Simulation summary

[PBE] VTiSi4 (F222): calculated electronic band gap = 0.00 eV
[PBEsol] ZrSiO4 (I41/amd), at 5 GPa: calculated electronic band gap = 4.81 eV; vs measured: ZrSiO4 (body-centred tetragonal, I41/amd) at ambient pressure: band gap = 6.5 eV (approximate experimental value)
[PBEsol] Al2PSb (P-4m2), +2.4% uniaxial strain along [110]: calculated electronic band gap = 0.45 eV
[LDA] MoWSi₄ (Cmmm): calculated electronic band gap = 0.00 eV
[GW (G0W0@LDA)] Al₃AsSb₂ (P3m1), -3% uniaxial deformation along [0001]: calculated electronic band gap = 0.62 eV
[GW (G0W0@PBE)] rock-salt CaS (Fm3̄m), -1% uniaxial deformation along [001]: calculated electronic band gap = 4.04 eV; vs measured: unstrained CaS (NaCl structure, Fm-3m): band gap = 4.43 eV (2 K, indirect, X-Gamma)
[GW (G0W0@PBE)] K₂S (Fm3̄m): calculated electronic band gap = 3.99 eV
[PBEsol] Mg₂Zn (Fm3̄m): calculated electronic band gap = 0.00 eV
[GFN1-xTB (tight binding)] zinc-blende SiGe (F-43m), at 0.5 GPa: calculated electronic band gap = 0.33 eV; vs measured: Si0.5Ge0.5 (alloy, amorphous): optical gap = 1.45 eV (film, hydrogenated a-Si,Ge:H, about 50 at.% Ge, glow discharge, Tauc plot)
[r2SCAN+SOC] AuPd2Sn (P-6m2): calculated electronic band gap = 0.00 eV
[HSE06@PBE] cubic SrF₂: calculated electronic band gap = 9.10 eV
[MS2] Li3Sb (Fm-3m), +1.6% biaxial strain in the (001) plane, other dimensions held: calculated electronic band gap = 0.85 eV; vs measured: unstrained Li3Sb (β, Fm-3m): band gap = 1.25 eV